HSE06 on r²SCAN+rVV10 geometries run on slab model of the orthorhombic Pca21 ZrO₂ (101) surface (free-standing, 8 cation layers), polar axis c, at +1.5% biaxial strain, bare (remark: not checked against measurements; it may have no barrier to the lower form; only metastable) finished: vacuum level at the polarization's positive face minus that at its negative face = -1.36 eV
r²SCAN+rVV10 run on slab model of the orthorhombic Pca21 Hf₀.₅Zr₀.₅O₂ (011) surface (free-standing, 8 cation layers), polar axis c, Hf and Zr in alternate planes, with 1 × (Cl⁻ added on the positive face and H⁺ added on the negative face) per 37 Å² cell (remark: not checked against measurements; sensitive to the arrangement of H) finished: vacuum level at the polarization's positive face minus that at its negative face = 2.65 eV
r²SCAN on r²SCAN+rVV10 geometries run on slab model of the orthorhombic Pca21 HfO₂ (101) surface (free-standing, 8 cation layers), polar axis c, with 3 HCl taken up on each face per 36 Å² cell, faces named by its polarization as cut (remark: not checked against measurements; the film left that phase as it relaxed, and what it became depends on the search; sensitive to the arrangement of H) finished: vacuum level at the polarization's positive face minus that at its negative face = -0.29 eV